alpha-SnS (Pnma), +0.5% uniaxial strain along [001] | HSE06 | calculated band gap E_g: 1.25 eV [lab value: unstrained SnS (Pnma): band gap 1.08 eV (300 K, optical absorption)]
Al₃In₂P₂As₃ (R3m, no. 160), biaxial ε_∥ = -0.5%, (112̄0) plane | PBEsol | lattice parameter c: 49.62 Å | mass density: 4.184 g/cm^3 | average nearest-neighbor distance: 2.432 Å | minimum first-shell coordination distance d_min of Al: 2.350 Å | d_max from Al to its first coordination shell: 2.477 Å | out-of-plane strain ε_⊥ for the (112̄0) orientation: 0.348 %
GeSi₂N₄ (Pm, no. 6), at 20 GPa | PBE (remark: without LO-TO splitting) | highest-frequency Γ mode without LO–TO splitting: 1089 cm⁻¹
AlB5P6 (Amm2) | PBE+D3(BJ) | density of states within about 0.4 eV of the Fermi energy: 0.065 states/eV per atom
Ge3Si7 (Cm), +2% biaxial strain in the (100) plane | PBE0@PBE | calculated minimum vertical band gap: 2.071 eV
Pb₃NiEr₅ (P6₃/mcm, no. 193) | PBE | formation energy per atom: -0.52 eV atom⁻¹
CoLi₂O₂F (P3̄m1, no. 164) | PBE+U | calculated gap between occupied and unoccupied bands at the sampled k-points (may overestimate the band gap, reported as 0 below 0.1 eV): 2.45 eV
InGa4AlN6 (P3m1) | revPBE | electron effective mass: 0.17 m_0
ZnCaO₂ (I4₁/amd, no. 141) | HSE06@PBE | calculated minimum vertical band gap: 4.660 eV
ordered In₀.₅Al₁.₅O₃ (Cm, no. 8), biaxial ε_∥ = +0.8%, (010) plane | PBEsol | strain energy: 1.345 meV atom⁻¹ | average in-plane normal stress (+ tensile, − compressive): 2.747 GPa
rhombohedral SbI₃ | rev-vdW-DF2 (remark: doubtful) | electron effective mass: 0.48 m_0
PbGe9 (Imm2) | r2SCAN | density of states within about 0.2 eV of the Fermi energy: 0.050 states/eV per atom
ordered Cs₀.₅Rb₀.₅H (P4/mmm, no. 123) | PET-OMAD-S (machine-learned potential) | lowest q = 0 optical phonon frequency ν_opt (minus sign if imaginary): 36.60 cm⁻¹
In₂NP (P3m1, no. 156), at 1.5 GPa | PBE | density of states within about 0.4 eV of the Fermi energy: 0.082 states/eV per atom
Pt₃Ru₃La₂B₄ (P6/mmm, no. 191) | PET-OMat-S (machine-learned potential) | isotropic shear modulus μ (Hill approximation): 82.11 GPa | modulus of elasticity (Hill average): 216.4 GPa | C11: 306.9 GPa | C12: 136.5 GPa | C13: 153.1 GPa | C33: 285.2 GPa
IrMoGe₂ (P2₁, no. 4), (001) biaxial strain, ε_∥ = -2.4%, ε_⊥ = 0 | r2SCAN | average nearest-neighbor distance: 2.455 Å | minimum first-shell coordination distance d_min of Mo: 2.473 Å | d_max from Mo to its first coordination shell: 3.085 Å
PdPtNi2O4 (C2/m), +2.4% biaxial strain in the (100) plane, other dimensions held | PBE | density of states within about 0.2 eV of the Fermi energy: 0.685 states/eV per atom
ordered Ge₀.₂₅Si₀.₇₅ (C2/m, no. 12) | r2SCAN | lowest q = 0 optical phonon frequency ν_opt (minus sign if imaginary): 100.3 cm⁻¹
Sr2MgWO6 (I4/m), +0.5% uniaxial strain along [001] | PBE | calculated band gap E_g: 3.19 eV [lab value: unstrained Sr2MgWO6 (I4/m): optical gap 3.6 eV (onset of absorption, approximate)]
In₃TlN₄ (P3m1, no. 156) | PBEsol | cell length a: 3.569 Å | lattice parameter c: 11.57 Å | mass density: 7.869 g/cm^3 | average nearest-neighbor distance: 2.170 Å
NdGeSi (Imma, no. 74), biaxial ε_∥ = -4.5%, (001) plane | PBE | cell volume per atom: 21.0 Å³ per atom
B2 AuZn (Pm-3m) | LDA | density of states within about 0.2 eV of the Fermi energy: 0.233 states/eV per atom | mean Fermi speed: 15.27 10⁵ m/s
Zn₃Mg₄O₇ (R3̄m, no. 166), +1.5% [0001] uniaxial strain | PBEsol | electron effective mass: 0.29 m_0
NiCu (P-6m2) | PBEsol | mass density: 9.436 g/cm^3 | average nearest-neighbor distance: 2.464 Å | cell length a: 2.464 Å | lattice parameter c: 4.092 Å | minimum Ni–neighbor distance d_min: 2.464 Å